Calculated properties

HfWTi2C4 [R3m, No. 160] by HSE06 -> formation energy -0.8 eV per atom
ScAgCr2O8 [I-4m2] by r²SCAN -> formation energy -2.0 eV per atom
sodium azide [R-3m, No. 166] by LDA -> formation energy -0.3 eV per atom [experiment: formation enthalpy = 22 kJ/mol (298 K)]
Pb3S2Se [C2/c, No. 15] by PET-OMat-S (machine-learned potential) -> formation energy -0.6 eV per atom
Y2RuMg [P4/mmm, No. 123] by MACE-MPA-0 (machine-learned potential) -> formation energy -0.3 eV per atom
YScGe2 [Amm2, No. 38] by r2SCAN+SOC -> formation energy -0.9 eV per atom
InSbS4 [I-4] by PBEsol -> formation energy -0.2 eV per atom
InGe2NbO8 [I-4m2, No. 119] by PBEsol -> formation energy -1.9 eV per atom
SrCaBr4 [Cmmm, No. 65] by LDA -> formation energy -2.4 eV per atom
KMgSb [P4/nmm, No. 129] by PBEsol -> formation energy -0.6 eV per atom
LaPt2Ga [R-3m, No. 166] by r²SCAN -> formation energy -1.1 eV per atom
MoPtS3Te [P3m1, No. 156] by rVV10 -> formation energy -0.4 eV per atom
MgCd2ZnO4 [Cm, No. 8] by PBEsol+D3(BJ) -> formation energy -1.5 eV per atom
Lu2PbCl2 [R-3m] by r2SCAN+rVV10 -> formation energy -1.6 eV per atom
WTiSi3C5 [P3m1, No. 156] by PBEsol -> formation energy 0.1 eV per atom
Ag2TaNb5O16 [P1, No. 1] by vdW-DF2 -> formation energy -2.8 eV per atom